Computed values

formula; system; functional; remark; a lattice parameter [angstrom]; c-axis length [angstrom]
GaN in the flat-layer P6_3/mmc-type hexagonal structure (planarity imposed), with Zn on 8.33% and Ta on 4.17% of cation sites; relaxed lattice parameters and positions (zero stress), one Ga42Zn4Ta2N48 SQS, no configurational averaging; r2SCAN; not checked against measurements; 3.317; 4.767